DFT results

crystal  space group  case  functional  remark  log10 of the helium solubility (atoms per host atom) at 100 °C  log10 of the helium solubility (atoms per host atom) at 400 °C  log10 of the helium solubility (atoms per host atom) at 800 °C
Ta2N  No. 162  He_i center, at 1 bar He, assuming no compound formation  r2SCAN  not checked against measurements  -71.1  -42.2  -28.8
Ta  No. 136  He_i center, at 1 bar He, assuming no compound formation  r2SCAN  not checked against measurements  -49.6  -30.3  -21.4
IrSi  No. 62  He_i center, at 1 bar He, assuming no compound formation  RPBE on rescaled r2SCAN geometries  not checked against measurements  -54.6  -33.4  -23.5